## Mg₃ZnO₄ (P3m1, #156), (112̄0) slab, film 6.6 angstroms in thickness
DFT-PBE results
E_vac − E_CBM: 3.16 eV

## Sc₄AlInN₆ (C2/m, #12)
DFT-PBEsol results
atomic volume: 11.0 Å3/atom